Calculated properties

Q: What does DFT (r2SCAN) give for Mg2RhAu3Zn10 [Cm]?
A: The Rh-site bond length averaged over the 11 nearest neighbours is 2.693 Å.